DFT results

Within RPBE//rev-vdW-DF2, the MeCp/Ir(100) adlayer (supercell area of 1.86 nm²) (remark: not checked against measurements; a forced packing, past saturation) is found to have a mean formation energy per adsorbate at 3.2 per nm², against CH4(g) and H2(g) of 6.88 eV. Within RPBE//rev-vdW-DF2, an adlayer of hfac on Al/Cu-terminated η2-CuAl(001) (axes b < c < a) (1.48 nm² cell, hfac: hexafluoroacetylacetonate) (remark: not checked against measurements) is found to have an average formation energy per adsorbate at a coverage of 2.7 nm⁻², relative to gas-phase H2O, CH4, HF and H2 of 10.47 eV. Within optB88-vdW//rev-vdW-DF2, D0₂₃-ZrAl3(110) (Al-terminated) with an adlayer of Cl atoms (supercell area of 1.47 nm²) (remark: not checked against measurements) is found to have an E_f per adsorbate at 9.5 nm⁻² (average, referenced to Cl2(g)) of -2.27 eV and an E_f per adsorbate at 10.2 nm⁻² (average, referenced to Cl2(g)) of -2.23 eV. Within rev-vdW-DF2, CH3CH(CH2)CH3/θ-CuAl2(101) (Al/Cu-terminated) (supercell area of 1.41 nm²) (remark: not checked against measurements; the surface itself rearranges) is found to have a mean formation energy per adsorbate at 5.0 per nm², against CH4(g) and H2(g) of 2.28 eV and a mean formation energy per adsorbate at 5.7 per nm², against CH4(g) and H2(g) of 2.64 eV. the MeCp/Rh(100) adlayer (supercell area of 1.82 nm²) was studied in optB88-vdW//rev-vdW-DF2 (remark: not checked against measurements; a forced packing, past saturation), where its mean formation energy per adsorbate at 3.3 per nm², against CH4(g) and H2(g) equals 4.57 eV. an adlayer of dmap on Al-terminated Ni2Al3(10-11) (1.93 nm² cell, dmap: 1-dimethylamino-2-propoxide) was studied in optB88-vdW//rev-vdW-DF2 (remark: not checked against measurements; a forced packing, past saturation), where its average formation energy per adsorbate at a coverage of 4.7 nm⁻², relative to gas-phase CH4, H2O, NH3 and H2 equals 3.07 eV. an adlayer of atomic O on Al-terminated NiAl(100) (1.0 nm² cell) was studied in r2SCAN+rVV10//rev-vdW-DF2 (remark: not checked against measurements; the surface itself rearranges; may be far too high, as forms that rebuild the surface were set aside), where its E_f per adsorbate at 8.0 nm⁻² (average, referenced to O2(g)) equals -4.72 eV.